DFT-r2SCAN gives the (1 1 1) surface of TaFeOsAl in F-43m, No. 216 (NSP calculation) (remark: may be polar) an E_surf of 3.5 J m⁻².
DFT-r2SCAN predicts that Rb3Ba5TiNb2VO15(O2) in P1, No. 1 has a ρ_calc of 4.79 g/cm^3, an energy above the convex hull of competing phases of 27 meV atom⁻¹ and an E_coh of 5.72 eV per atom.
r2SCAN+rVV10 predicts that MoN2H2 in R3m, No. 160 has a ρ_calc of 5.28 g/cm^3, an energy above the convex hull of competing phases of -78 meV atom⁻¹ and an E_coh of 4.61 eV per atom.
DFT-r2SCAN gives the (0001) surface of La3O4 in P-3m1, No. 164 an E_surf of 0.8 J m⁻².